First-principles data

bare Cu(110), MoCl5 adsorbed on a full inhibitor layer of aniline (bound by aniline → C6H6N* + ½ H2; 3.7 per nm²), 1.08 nm² cell; transition-state theory on optB88-vdW//r2SCAN+rVV10 (remark: not checked against measurements; each molecule is taken to wait as the bound ion; it binds more strongly between the inhibitors; the adsorbed precursor is ionized, so this holds only at about one per cell; with estimated vibrations); Arrhenius activation energy of molecular desorption at 400 °C: 1.28 eV; 250 °C rate constant for desorption as the intact molecule, as log10(k/s⁻¹): 4.5; 400 °C rate constant for desorption as the intact molecule, as log10(k/s⁻¹): 7.3; 550 °C rate constant for desorption as the intact molecule, as log10(k/s⁻¹): 9.0
bare Rh(111), tricarbonyl(trimethylenemethane)ruthenium adsorbed, 0.99 nm² cell; transition-state theory on r2SCAN+rVV10 (remark: r2SCAN+rVV10's magnetism here may be an artefact); Arrhenius activation energy of molecular desorption at 250 °C: 3.33 eV; log10(A_des / s⁻¹) for molecular desorption at 250 °C: 19.3; 150 °C rate constant for desorption as the intact molecule, as log10(k/s⁻¹): -20.4; 250 °C rate constant for desorption as the intact molecule, as log10(k/s⁻¹): -12.8; 350 °C rate constant for desorption as the intact molecule, as log10(k/s⁻¹): -7.7; 450 °C rate constant for desorption as the intact molecule, as log10(k/s⁻¹): -4.0
clean TiN(100) surface, MoO2Cl2 adsorbed on a full inhibitor layer of butanoic acid (bound by nPrCOOH → C4H7O2* + ½ H2; 5.6 per nm²), slab cell with a surface area of 1.78 nm²; transition-state theory on rev-vdW-DF2//r2SCAN+rVV10 (remark: not checked against measurements; the adsorbed precursor is ionized, so this holds only at about one per cell; with estimated vibrations); Arrhenius activation energy of molecular desorption at 400 °C: 0.46 eV; 250 °C rate constant for desorption as the intact molecule, as log10(k/s⁻¹): 12.0; 400 °C rate constant for desorption as the intact molecule, as log10(k/s⁻¹): 13.0
hydroxylated h-La2O3(0001) with 10.0 OH nm⁻², RuO4 adsorbed, slab cell with a surface area of 1.20 nm²; transition-state theory on HSE06-D3(BJ)//r2SCAN+rVV10 (remark: not checked against measurements; an electron probably moves on adsorption; its electronic state is in doubt; the slab has a lower form; the surface has many forms, and lower ones may exist); Arrhenius activation energy of molecular desorption at 250 °C: 0.85 eV; 150 °C rate constant for desorption as the intact molecule, as log10(k/s⁻¹): 6.1; 250 °C rate constant for desorption as the intact molecule, as log10(k/s⁻¹): 8.0; 350 °C rate constant for desorption as the intact molecule, as log10(k/s⁻¹): 9.3; 450 °C rate constant for desorption as the intact molecule, as log10(k/s⁻¹): 10.2
OH-terminated amorphous HfO2 (6.7 OH nm⁻²), (cyclopentadienyl)tris(dimethylamido)hafnium adsorbed on a full inhibitor layer of 1-octanethiol (bound by OctSH + OH* → C8H17S* + H2O; 4.2 per nm²), less one molecule per cell,, slab cell with a surface area of 1.19 nm²; transition-state theory on rev-vdW-DF2//r2SCAN+rVV10 (remark: not checked against measurements; one patch of a glass that a learned potential made; with estimated vibrations); Arrhenius activation energy of molecular desorption at 250 °C: 0.66 eV; 150 °C rate constant for desorption as the intact molecule, as log10(k/s⁻¹): 11.2; 250 °C rate constant for desorption as the intact molecule, as log10(k/s⁻¹): 12.7
Mo(110) (clean surface), dimethylbis(methylcyclopentadienyl)hafnium adsorbed, slab cell with a surface area of 1.12 nm²; transition-state theory on rev-vdW-DF2//r2SCAN+rVV10 (remark: this method missed its lab check on desorption; the adsorbed molecule has a nearly broken bond); Arrhenius activation energy of molecular desorption at 250 °C: 2.30 eV; 150 °C rate constant for desorption as the intact molecule, as log10(k/s⁻¹): -7.4; 250 °C rate constant for desorption as the intact molecule, as log10(k/s⁻¹): -2.1; 350 °C rate constant for desorption as the intact molecule, as log10(k/s⁻¹): 1.4; 450 °C rate constant for desorption as the intact molecule, as log10(k/s⁻¹): 3.9
a-WO3 with 4.1 OH/nm² (W native oxide model), MoCl5 adsorbed on a full inhibitor layer of ethanol (bound by EtOH + OH* → C2H5O* + H2O; 3.4 per nm²), slab cell with a surface area of 1.46 nm²; transition-state theory on rev-vdW-DF2//r2SCAN+rVV10 (remark: not checked against measurements; one patch of a glass that a learned potential made; with estimated vibrations); Arrhenius activation energy of molecular desorption at 400 °C: 0.76 eV; 250 °C rate constant for desorption as the intact molecule, as log10(k/s⁻¹): 9.9; 400 °C rate constant for desorption as the intact molecule, as log10(k/s⁻¹): 11.6; 550 °C rate constant for desorption as the intact molecule, as log10(k/s⁻¹): 12.6
W(110) (clean surface), Mo(C6H6)2 adsorbed on a full inhibitor layer of aniline (bound by aniline → C6H6N* + ½ H2; 2.7 per nm²), slab cell with a surface area of 1.48 nm²; transition-state theory on r2SCAN+rVV10 (remark: not checked against measurements; a structure isn't fully relaxed; with estimated vibrations); Arrhenius activation energy of molecular desorption at 250 °C: 0.69 eV; log10(A_des / s⁻¹) for molecular desorption at 250 °C: 16.4; 150 °C rate constant for desorption as the intact molecule, as log10(k/s⁻¹): 8.2; 250 °C rate constant for desorption as the intact molecule, as log10(k/s⁻¹): 9.8; 350 °C rate constant for desorption as the intact molecule, as log10(k/s⁻¹): 10.8
Si(100)-(2×1), with one OH and one H on each dimer, and every OH on the same side of the row, tetrakis(ethylmethylamido)hafnium adsorbed, 1.18 nm² cell; transition-state theory on optB88-vdW//r2SCAN+rVV10 (remark: not checked against measurements; crowded by its periodic images); Arrhenius activation energy of molecular desorption at 250 °C: 1.42 eV; 150 °C rate constant for desorption as the intact molecule, as log10(k/s⁻¹): 5.2; 250 °C rate constant for desorption as the intact molecule, as log10(k/s⁻¹): 8.5; 350 °C rate constant for desorption as the intact molecule, as log10(k/s⁻¹): 10.6; 450 °C rate constant for desorption as the intact molecule, as log10(k/s⁻¹): 12.2
amorphous Si3N4 surface with 4.3 NH2 nm⁻² and 4.3 NH nm⁻², HfCl4 adsorbed on a full inhibitor layer of pinacolborane (bound by HBpin + H* → BC6H12O2* + H2; 1.7 per nm²), slab cell with a surface area of 1.16 nm²; transition-state theory on r2SCAN+rVV10 (remark: not checked against measurements; one patch of a glass that a learned potential made; the slab has a lower form; with estimated vibrations); Arrhenius activation energy of molecular desorption at 250 °C: 1.64 eV; log10(A_des / s⁻¹) for molecular desorption at 250 °C: 18.3; 150 °C rate constant for desorption as the intact molecule, as log10(k/s⁻¹): -1.2; 250 °C rate constant for desorption as the intact molecule, as log10(k/s⁻¹): 2.5; 350 °C rate constant for desorption as the intact molecule, as log10(k/s⁻¹): 5.0
Ru(0001) (clean surface), RuO4 adsorbed on a full inhibitor layer of 1-hexyne (bound by BuCCH → C6H9* + ½ H2; 6.3 per nm²), less one molecule per cell,, slab cell with a surface area of 1.57 nm²; transition-state theory on r2SCAN+rVV10 (remark: not checked against measurements; it binds more strongly between the inhibitors; the adsorbed precursor is ionized, so this holds only at about one per cell; with estimated vibrations); Arrhenius activation energy of molecular desorption at 250 °C: 0.72 eV; log10(A_des / s⁻¹) for molecular desorption at 250 °C: 15.4; 150 °C rate constant for desorption as the intact molecule, as log10(k/s⁻¹): 6.8; 250 °C rate constant for desorption as the intact molecule, as log10(k/s⁻¹): 8.4; 350 °C rate constant for desorption as the intact molecule, as log10(k/s⁻¹): 9.5
hydrogen-passivated Si0.5Ge0.5(100)-(2×1) surface with a single H on every dimer atom, MoCl5 adsorbed, slab cell with a surface area of 1.22 nm²; transition-state theory on rev-vdW-DF2//r2SCAN+rVV10 (remark: not checked against measurements; one random arrangement of the alloy); Arrhenius activation energy of molecular desorption at 250 °C: 0.70 eV; 150 °C rate constant for desorption as the intact molecule, as log10(k/s⁻¹): 8.3; 250 °C rate constant for desorption as the intact molecule, as log10(k/s⁻¹): 9.9; 350 °C rate constant for desorption as the intact molecule, as log10(k/s⁻¹): 11.0; 450 °C rate constant for desorption as the intact molecule, as log10(k/s⁻¹): 11.7